Simulation summary

Within HSE06, S on the Zn site in zinc blende ZnS in F-43m (spin magnetic moments of 1 and 0 μB in charge states +1 and 0, respectively) (remark: such values missed their lab check) is found to have a full width at half maximum of the emission band at 0 K for electron capture at charge +1 of 0.18 eV.

Within DD-r²SCAN, an As monovacancy in zinc blende aluminium arsenide in F-43m (spin magnetic moments of 1 and 0 μB in charge states 0 and -1, respectively) (remark: one charge is never the lowest (negative U); such values missed their lab check) is found to have a full width at half maximum of the emission band at 0 K for electron capture at charge 0 of 0.23 eV and a full width at half maximum of the emission band at 0 K for hole capture at charge -1 of 0.22 eV.

The Sn–Se complex (Sn_{Si}–Se_{Si}) in diamond cubic elemental silicon in Fd-3m (spin magnetic moments of 1 and 0 μB in charge states +1 and 0, respectively) was studied in HSE06 (remark: such values missed their lab check), where its full width at half maximum of the emission band at 0 K for electron capture at charge +1 equals 0.05 eV and its full width at half maximum of the emission band at 0 K for hole capture at charge 0 equals 0.06 eV.

The vacancy–Al complex (V_{Si}–Al_{Si}) in 4H-carborundum (h and k Si sites, moment 1 μB for q = 0 and 2 μB for q = -1, metastable structure for q = 0) was studied in HISS (remark: the same atoms are lower as another defect; may be a broken-symmetry spin state; the spin is unsure; the pair isn't bound at some charges; such values missed their lab check), where its full width at half maximum of the emission band at 0 K for electron capture at charge 0 equals 0.40 eV.

A Bi dopant on a Zr site in monoclinic zirconium oxide (spin magnetic moments of 1 and 0 μB in charge states 0 and -1, respectively) was studied in DD-r²SCAN (remark: one charge is never the lowest (negative U); such values missed their lab check), where its full width at half maximum of the emission band at 0 K for electron capture at charge 0 equals 0.60 eV.

Within HISS, the vacancy–Zn complex (V_{Al}–Zn_{Al}) in wurtzite aluminium nitride (spin magnetic moments of 3 and 2 μB in charge states -1 and -2, respectively) (remark: the spin is unsure; the pair isn't bound at some charges; such values missed their lab check) is found to have a full width at half maximum of the emission band at 0 K for electron capture at charge -1 of 0.57 eV.

The vacancy–F complex (V_{O}–F_{O}) in α-quartz silicon dioxide in P3221 (total magnetic moment 1 μB for q = 0 and 0 μB for q = -1, metastable configuration at q = -1) was studied in HISS (remark: such values missed their lab check), where its full width at half maximum of the emission band at 0 K for hole capture at charge -1 equals 0.68 eV.

Within HISS, the La–C complex (La_{Hf}–C_{O}) in baddeleyite-type hafnium dioxide (O site with Hf coordination number 3 and average bond distance 2.08 Å, supercell moment 1 μB for charge +2, 2 μB for charge +1, metastable atomic arrangement for charge +1) (remark: it has rearranged away from the named sites; one charge is never the lowest (negative U); the host also self-traps holes; such values missed their lab check) is found to have a full width at half maximum of the emission band at 0 K for hole capture at charge +1 of 0.52 eV.

Within DD-r²SCAN, an As dopant on an O site in wurtzite zinc(II) oxide in P63mc (spin magnetic moments of 1 and 0 μB in charge states 0 and -1, respectively) (remark: such values missed their lab check) is found to have a full width at half maximum of the emission band at 0 K for hole capture at charge -1 of 0.38 eV.

A native Te interstitial in cubic cadmium(II) telluride (spin magnetic moments of 1 and 0 μB in charge states +1 and 0, respectively) was studied in HSE06 (remark: such values missed their lab check), where its full width at half maximum of the emission band at 0 K for electron capture at charge +1 equals 0.08 eV.

The vacancy–C complex (V_{N}–C_{Si}) in β-trisilicon tetranitride (N site with Si coordination number 3 and average bond distance 1.74 Å, supercell moment 1 μB for charge -2, 0 μB for charge -3, metastable atomic arrangement for charge -2) was studied in HSE06 (remark: it has rearranged away from the named sites; the same atoms are lower as another defect; such values missed their lab check), where its full width at half maximum of the emission band at 0 K for electron capture at charge -2 equals 0.54 eV and its full width at half maximum of the emission band at 0 K for hole capture at charge -3 equals 0.68 eV.

The W–Ga complex (W_{In}–Ga_{Zn}) in monoclinic InGaZnO4 (indium gallium zinc oxide) in P2/m (ordered-cation cell, In site, coordination number 6 (O), d_avg = 2.19 Å, M = 1 μB (q = +3), M = 2 μB (q = +2)) was studied in DD-r²SCAN (remark: the pair isn't bound at some charges; such values missed their lab check), where its full width at half maximum of the emission band at 0 K for hole capture at charge +2 equals 0.51 eV.

The vacancy–Hf complex (V_{O}–Hf_{In}) in c-indium sesquioxide (In site in a shell of 6 O, mean radius 2.19 Å, charge states +2 and +1 with net moments of 1 μB and 0 μB respectively) was studied in HSE06 (remark: the pair isn't bound at some charges; the host also self-traps holes; such values missed their lab check), where its full width at half maximum of the emission band at 0 K for hole capture at charge +1 equals 0.41 eV.

Within DD-r²SCAN, an Ir dopant on a Ga site in cubic gallium(III) arsenide (spin magnetic moments of 1 and 2 μB in charge states +1 and 0, respectively) (remark: the spin is unsure; such values missed their lab check) is found to have a full width at half maximum of the emission band at 0 K for electron capture at charge +1 of 0.11 eV and a full width at half maximum of the emission band at 0 K for hole capture at charge 0 of 0.11 eV.

Within DD-r²SCAN, a Sn dopant on an Y site in C-type yttrium(III) oxide (Y site in a shell of 6 O, mean radius 2.28 Å, charge states 0 and -1 with net moments of 1 μB and 0 μB respectively) (remark: one charge is never the lowest (negative U); the host also self-traps holes; such values missed their lab check) is found to have a full width at half maximum of the emission band at 0 K for hole capture at charge -1 of 0.57 eV.

A Tc dopant on an Al site in α-aluminium oxide in R-3c (spin magnetic moments of 3 and 2 μB in charge states +1 and 0, respectively) was studied in HSE06 (remark: such values missed their lab check), where its full width at half maximum of the emission band at 0 K for electron capture at charge +1 equals 0.73 eV and its full width at half maximum of the emission band at 0 K for hole capture at charge 0 equals 0.73 eV.

Within HISS, Ir on C's site in C in Fd-3m (net spin 0 μB at charge +1 and 1 μB at charge 0) (remark: such values missed their lab check) is found to have a full width at half maximum of the emission band at 0 K for electron capture at charge +1 of 0.21 eV and a full width at half maximum of the emission band at 0 K for hole capture at charge 0 of 0.24 eV.